DFT results

1. wurtzite AlN alloyed with Lu at 33.3% of the cation sites, (0001) film at +1% biaxial strain, one quasi-random Al32Lu16N48 cell, single domain: LDA (remark: not checked against measurements) piezoelectric stress constant e33 2.66 C/m2, piezoelectric stress constant e31 -0.77 C/m2, piezoelectric stress constant e15 -0.25 C/m2, effective piezoelectric stress coefficient e$_{31}$,f of a clamped film -2.52 C/m2
2. RhAl (CsCl prototype), Σ3 (112)[1$\bar{1}$0] symmetric tilt grain boundary, Si on Al site, one solute atom per 0.87 nm²: RPBE (remark: not checked against measurements) Rice-Wang ΔW$_{sep}$ per solute, most favorable free-surface site on either side of the fracture (< 0 embrittling) -0.56 eV
3. 6-atom palladium cluster on the (110) surface of tungsten, lowest form found, unreacted with the surface: r2SCAN+rVV10 (remark: this method missed its lab check) −E$_{form}$ per atom of the adsorbed cluster, relative to isolated adatoms (positive = stable) 0.13 eV, detachment energy of one atom to an isolated adatom 0.18 eV, binding energy per atom relative to free atoms (positive = bound) 5.17 eV, energy cost of dividing into two surface-bound clusters with 4 and 2 atoms 0.28 eV, energy cost of dividing into two surface-bound clusters with 3 and 3 atoms 0.28 eV
4. the third intermediate in the aqueous cleavage of the Si-N bond of Si(NH2)3-NH2 (a cluster model of silicon nitride) by HF with H3PO4, 3 further explicit waters, etchant at 1 mol/L, its parts already together, associative path; at this point: adduct: B3LYP-D4/C-PCM Si–N(leaving group) distance 1.996 Å
5. B + Cs system (two neutral atoms in free space), lowest electronic state found, relative to the separate atoms: scalar-relativistic PBE0 (remark: not checked against measurements) interaction potential at an internuclear distance of 1.2 Å 30.21 eV, interaction potential at an internuclear distance of 1.3 Å 20.08 eV, interaction potential at an internuclear distance of 1.4 Å 13.35 eV, interaction potential at an internuclear distance of 1.5 Å 8.879 eV, interaction potential at an internuclear distance of 1.6 Å 5.865 eV, interaction potential at an internuclear distance of 1.8 Å 2.327 eV
6. PbF$_{2}$(s) [Fm-3m], etch reaction PbF2(s) + 2 Hhfac(g) → Pb(hfac)2(g) + 2 HF(g): rev-vdW-DF2//r2SCAN+rVV10 (remark: only r2SCAN+rVV10 has a lab check's verdict) energy of the overall reaction per atom removed 1.66 eV
7. (2×2) phase of fcc-site O on Ir(111) at 1/4 ML coverage, N atom (bonded to 2 H, and to 2 Ir of the surface) of intact adsorbed NH2, coverage 0.98 per nm²: r2SCAN ΔSCF on r2SCAN+rVV10 geometries N 1s binding energy (referenced to the Fermi level, calibrated to one measured line) 398.39 eV
8. elementary step Si$_{3}$H$_{8}$* + Cl* → SiH$_{3}$SiH$_{2}$SiH$_{2}$* + HCl* on TiSi(210) with Si termination (b < c < a setting): optB88-vdW//rev-vdW-DF2 (remark: the same calculation in rev-vdW-DF2 missed its lab check; an adsorbate has partly split; a lower path, on which other bonds change too, may exist) E$_{act}$ vs. separately adsorbed reactants 1.69 eV
9. gaseous WClBr3, name: tribromochlorotungsten: B2GP-PLYP-D3(BJ)//ωB97X-D3(BJ) (remark: not checked against measurements) vertical ionization energy 7.81 eV, adiabatic ionization potential 7.68 eV, EA_v 1.59 eV, adiabatic electron affinity 2.16 eV, anion vertical electron detachment energy (VEDE) 2.69 eV
10. Si4O5N2 on Si(001), Si dangling bond (backed by three Si, a centre of the Pb family) near the interface, 0.9 Å into the Si from interface 1, total charge -1, reaction: Si-H + H in a bond of the channel → bare Si + H2: HSE06 + transition-state theory with a kT/h prefactor (remark: one path at one site in one model; the bonds that change differ from those named; this method missed its lab check) log10 of the ZPE-corrected forward rate constant in s⁻¹ at 125 °C 4.9, log10 of the ZPE-corrected forward rate constant in s⁻¹ at 400 °C 8.4, base-10 logarithm of the reverse rate constant (s⁻¹) including zero-point energy at 125 °C 10.6, base-10 logarithm of the reverse rate constant (s⁻¹) including zero-point energy at 400 °C 11.8
11. monoclinic hafnium(IV) oxide, Mn incorporated on the Hf sublattice, charge 0, spin 3/2, about C1 symmetry: PBEsol on HSE06 geometries net unpaired spin on all hafnium atoms combined 0.04 electrons, net unpaired spin on all manganese atoms combined 2.80 electrons, net unpaired spin on all oxygen atoms combined 0.16 electrons
12. elementary step CH$_{3}$N(C)CHCN(CH)CH$_{3}$* + * → CH$_{3}$N(C)CHCN(C)CH$_{3}$* + H* on Co(0001): RPBE//rev-vdW-DF2 (remark: not checked against measurements) reaction energy with each species adsorbed separately -0.29 eV
13. WHCl$_{2}$⁻(g) → WHCl⁻(g) + Cl(g): ωB97M-V//ωB97X-D3(BJ) (remark: not checked against measurements) energy of dissociation at 0 K 4.95 eV
14. clean (100) surface of TiN, C atom (in C8H10O2Ru; bonded to O and Ru; C-O 1.20 Å, C-Ru 1.84 Å) of the adsorbed product of the step Ru(dmbd)(CO)3 → Ru(dmbd)(CO)2* + CO* (dmbd = 2,3-dimethylbutadiene), coverage 0.86 per nm²: r2SCAN on r2SCAN+rVV10 geometries (remark: the product may have lower forms) C Bader charge (ground state) 0.69 e, net Bader charge of the core-ionized carbon atom, core-hole charge included 0.01 e, Bader electrons gained by the adsorbate upon core-hole creation (overestimates the charge transfer) 0.78
15. an extra Pb atom in organosilicate glass (SiCOH) with two methyl groups to three Si, charge 0, mean over cells' lowest sites: PBEsol on r2SCAN geometries (remark: not checked against measurements; the glass is a bond-switching model) solution energy with respect to elemental bulk Pb 2.50 eV, incorporation energy relative to an isolated Pb atom -0.85 eV
16. molybdenum [Im$\bar{3}$m], F interstitial migration, path: the lowest for long-range travel: RPBE (remark: the same calculation in PBEsol missed its lab check) lowest principal component of the activation elastic dipole tensor, transition state minus the orientation average of the ground state (positive if the crystal expands) -5.6 eV, intermediate principal value of the saddle-point elastic dipole tensor relative to the orientation-averaged ground state (positive = expansive) 1.0 eV, ΔP$_{max}$, largest principal elastic dipole of the transition state after subtracting the orientation-averaged ground-state dipole (positive for dilatation of the crystal) 5.4 eV
17. amorphous SiO$_{2}$ with 4.1×10¹⁴ OH/cm², reaction [C4H12NSi]* + Ru(C6H6)(chd) → [C4H12NSi]Ru(C6H6)* + chd (Ru(C6H6)(chd) = (benzene)(1,3-cyclohexadiene)ruthenium) at a full inhibitor layer of bis(dimethylamino)dimethylsilane (bound by SiMe2(NMe2)2 + H* → SiC4H12N* + C2H7N; 2.1 per nm²), less one molecule per cell,, 1.45 nm² cell: ωB97M-V//r2SCAN+rVV10 (remark: not checked against measurements; one patch of a glass that a learned potential made; the reference layer relaxed to a lower form; the slab has a lower form) ΔE$_{r}$ for non-interacting reactants going to non-interacting products 2.09 eV
18. porous organosilicate glass (SiCOH) with a CH3:Si ratio of 2:3 (Si$_{27}$C$_{18}$O$_{45}$H$_{54}$ model), one triplet O2 molecule, at one cell's bottleneck, centred 3 Å from the nearest atom of the undisturbed glass, closest contact O to H 2.84 Å: PBE0-D3(BJ) on r2SCAN+rVV10 geometries (remark: not checked against measurements; the glass is a bond-switching model; the search can miss sites where the gas takes an electron or reacts; a lower path may be missing; the top is approximate, as no saddle converged) activation energy of permeability (peak of the lowest-barrier path across the glass, gas-phase reference) -0.12 eV, E$_{a}$ for diffusion (highest transition state on the easiest route through the glass vs. the most stable site) 0.02 eV
19. reactant complex of the gas-phase oxidative addition Ir(EtCp) + NH3 → IrH(EtCp)(NH2), triplet: ωB97X-D3(BJ) d(N–H) for the bond broken by the reaction 1.02 Å, nitrogen-hydrogen bond order from Mayer analysis for the bond that the reaction breaks 0.96, r(Ir–N) for the bond made in the reaction 2.14 Å, Ir-N Mayer bond order (bond formed by the reaction) 0.52, r(Ir–H) for the bond made in the reaction 2.67 Å, Ir-H Mayer bond order (bond formed by the reaction) 0.00
20. low-density non-crystalline InGaZnO$_{4}$ (mass density 5.24 g/cm³), O atom (neighbours Ga at 1.83 Å (which has 4 O), Ga at 1.88 Å (3 O), In at 2.09 Å (5 O); 3.16 Å from the defect) at an O vacancy (charge +1; the missing O was bonded to 2 Ga and 2 Zn; nearest metals Ga at 1.7 Å, Zn at 2.1 Å, Zn at 2.3 Å, Ga at 2.6 Å and Zn at 3.5 Å): r²SCAN (remark: a learned potential made the glass; the structure isn't a minimum in HSE06; this form is never the stable one in HSE06) local s spin magnetization inside the PAW sphere 0.004 electrons, p component of the local spin magnetization in the PAW sphere 0.040 electrons
21. Ru [P63/mmc], In on Ru's site at the basal ⟨a⟩ edge dislocation, Burgers vector 1/3⟨11-20⟩, line along ⟨1-100⟩, glide plane (0001), one defect per 9.3 Å of line: r2SCAN on PBEsol geometries (remark: this method missed its lab check in other metals) defect–dislocation binding energy, positive for attraction 2.09 eV
22. metallic silver [Fm$\bar{3}$m], unsupported (111) film with a thickness of 1.9 nm, made, 8 atomic layers, 300 K, current along [1-21]: r²SCAN (remark: not checked against measurements) ballistic conductance per unit width at E − E$_{F}$ = -0.2 eV 20.4 G₀/nm, ballistic conductance per unit width at E − E$_{F}$ = -0.1 eV 20.6 G₀/nm, ballistic conductance per unit width at E − E$_{F}$ = +0.1 eV 21.0 G₀/nm, ballistic conductance per unit width at E − E$_{F}$ = +0.2 eV 21.3 G₀/nm
23. AlBrI⁺ → Br⁺ + AlI in the gas phase: ωB97M-V//ωB97X-D3(BJ) (remark: not checked against measurements) energy of dissociation at 0 K 6.61 eV
24. Al–O bond scission in aqueous Al(OH)$_{2}$(H$_{2}$O)-OAl(OH)$_{2}$(H$_{2}$O), a molecular model of Al$_{2}$O$_{3}$, by H2O with the aid of NH$_{3}$, 3 further explicit waters, etchant at 1 mol/L, hydrolysis: B3LYP-D4/C-PCM (remark: this method missed its lab check; the metal has fewer neighbors than in many solids, so may react far more easily than its film; the metal may hold too few waters; ωB97M-V's barriers on metals are below measured ones; forms with a further bridge, which can be much lower, were left out) rise in G at 25 °C evaluated between the same two points as the ωB97M-V barrier 45.9 kJ/mol
25. beta-trisilicon tetranitride, Si interstitial, net spin 1 μB at charge -1 and 0 μB at charge -2: HISS (remark: such values missed their lab check) vertical emission energy for radiative electron capture at charge state -1 0.39 eV, vertical photoionization energy for electron emission from charge state -2 3.03 eV, vertical photoluminescence energy for hole capture at charge -2 3.59 eV, vertical hole photoionization energy of the defect in charge state -1 6.24 eV
26. gaseous InH2(NMe2), name: (dimethylamido)dihydridoindium: CCSD(T)//ωB97X-D3(BJ) (remark: not checked against measurements) vertical ionization energy 7.96 eV, adiabatic ionization potential 7.49 eV, adiabatic electron affinity 0.44 eV, anion vertical electron detachment energy (VEDE) 1.12 eV
27. clean (110) surface of NiAl, I atom (in I3Ti; bonded to Ti, and to Ni of the surface) of reacted TiI4 (split into I3Ti (on Ni) and I (on Al and Ni)), coverage 1.08 per nm²: PBEsol ΔSCF on r2SCAN+rVV10 geometries (remark: its lab check passed, but had no case like this; other products may be lower) I 3d5/2 binding energy (referenced to the Fermi level, calibrated to one measured line) 619.82 eV
28. diffusion of the Cu self-interstitial along the (211) twin boundary in θ-CuAl2: RPBE (remark: not checked against measurements) energy barrier to migration along [01$\bar{1}$] 0.98 eV, in-plane migration barrier perpendicular to [01$\bar{1}$] 0.98 eV, migration barrier along the easiest direction, referenced to bulk 0.38 eV, migration barrier in the easiest direction minus the bulk's, plus the segregation energy -0.29 eV
29. (O$_{2}$)_i in a-InZnO (In:Zn = 1:1), at a site beside a void where it rests at charge -1 as a superoxide ion, with O bonded to Zn at 1.99 Å, Zn at 2.09 Å, and O bonded to Zn at 2.32 Å, In at 2.41 Å, Fermi level at the conduction band minimum, against O2 gas: HSE06 (relaxed in HSE06) (remark: a learned potential made the glass; not checked against measurements, and a related check on crystals missed; without dispersion; one site in one model; includes a lasting rearrangement of the glass) energy required to form the defect in charge state -2 0.45 eV
30. TaF5 adsorbed on bare NiSi(010), in the setting Pnma, whose b is the shortest axis, coverage 0.89 per nm², intact: r2SCAN+rVV10 (remark: partly dissociated, with a bond stretched by over 18%; the thin slab distorts; at best metastable, as a reacted form is lower in r2SCAN+rVV10) surface distortion energy 0.23 eV, adsorbate deformation energy 3.01 eV, E$_{int}$ between the deformed adsorbate and surface -4.82 eV, E$_{ads}$,nl (nonlocal dispersion part of the adsorption energy) -0.43 eV, change in zero-point energy upon adsorption 0.01 eV, highest harmonic wavenumber of the adsorbate 706 cm^-1
31. the gas-phase dissociation CClI → CCl + I: ωB97M-V//ωB97X-D3(BJ) (remark: not checked against measurements) dissociation energy at 0 K 1.83 eV
32. 5-layer stack of GaS in AbbA BccB CaaC AbbA BccB stacking, sites lettered from the bottom, anions in capitals: rev-vdW-DF2 (remark: not checked against measurements) vdW gap d$_{vdW}$ between layers 1 and 2 from the bottom (atomic plane to atomic plane) 3.128 Å, vdW gap d$_{vdW}$ between layers 2 and 3 from the bottom (atomic plane to atomic plane) 3.132 Å, vdW gap d$_{vdW}$ between layers 3 and 4 from the bottom (atomic plane to atomic plane) 3.132 Å, vdW gap d$_{vdW}$ between layers 4 and 5 from the bottom (atomic plane to atomic plane) 3.129 Å